## Sn3P4 [P-43m], +1.6% biaxial strain in the (111) plane
vdW-DF3-opt2 results
calculated smallest valence-to-conduction band gap at the same k-point: 0.753 eV

## B2 NbRu
r2SCAN meta-GGA results
mean density of states in a window of roughly ±0.2 eV centred on E_F: 1.569 states/eV per atom
Fermi velocity averaged over the Fermi surface: 3.312 10⁵ m/s

## Ni9BiSb2O3 [P-3m1], +2.4% shear strain between [0001] and [1-100]
BEEF-vdW results
mean density of states in a window of roughly ±0.4 eV centred on E_F: 0.731 states/eV per atom

## brookite (titania), +1.5% biaxial strain in the (001) plane
DFT (PBEsol) results
calculated energy gap: 2.3 eV
experimental value: unstrained TiO2 (brookite, Pbca): band gap = 3.0 eV

## BeMg7S6Se2 [P3m1]
DFT (PBEsol) results
direction-averaged hole mass m_h (harmonic mean): 0.671 m_0

## Ru2GeSi [P21], +1.2% biaxial strain in the (010) plane
r2SCAN meta-GGA results
largest Ru–ligand distance in the first coordination shell: 2.974 Å
strain perpendicular to the (010) plane: -1.234 %

## Sb2SSe2 [No. 164], on the lattice of In2SSe2
r2SCAN+D3(BJ) results
avg. NN distance r_NN: 2.773 Å
mean distance between the antimony site and the 6 closest atoms: 2.802 Å

## Sr2Ag2PSb [No. 187]
DFT-LDA results
remark: doubtful: it includes the strain energy of another functional's geometry
E_form: -0.8 eV per atom

## LiBi2NbO6 [R3]
HSE06 hybrid DFT results
mean atomic volume: 14 Å3/atom

## AuAsTe [C2/c]
HISS results
mean atomic volume: 27 Å3/atom

## pyrochlore lanthanum stannate, -3% uniaxial strain along [001]
r2SCAN meta-GGA results
D_calc: 6.828 g/cm3
avg. NN distance r_NN: 2.138 Å
shortest Sn–neighbor distance in the first coordination shell: 2.066 Å
largest Sn–ligand distance in the first coordination shell: 2.089 Å
mean transverse strain ε_trans: 0.939 %

## Zr2SnS4Te2 [Cm]
r2SCAN+rVV10 results
mean density of states in a window of roughly ±0.2 eV centred on E_F: 0.196 states/eV per atom